Formula & Symmetry & Theory & Formation energy [eV per atom] \\
\hline
copper niobium sulfide & I$\bar{4}$2m & PET-OMAD-S (machine-learned potential) & -0.55 \\